Calculated properties

rev-vdW-DF2 run on W(110) slab with a single Cl-for-W substitution at 2.2 Å depth finished: z(Cl) − z(top atoms of clean surface) = -1.69 Å, Δr(Cl) relative to the lattice site = 0.47 Å, nearest Cl–W separation = 2.36 Å, q_Bader(Cl) = -0.72 e, Δr_max (host atoms) = 0.12 Å